K2MgTe2 (Ibam), on the lattice of K2CdTe2 by CAM-B3LYP → calculated band gap 5.68 eV
Ga3BiSe4Te2 (Cm) by r2SCAN+rVV10 → mean distance from the Ga site to its 6 nearest neighbours 2.926 Å
Pb₅SSe₃Te (R3m) by PET-OMat-S (machine-learned potential) (remark: without LO-TO splitting) → top optical phonon 191 cm⁻¹
HgZnSeTe (R3m) by PET-OMat-S (machine-learned potential) → energy of formation -0.32 eV per atom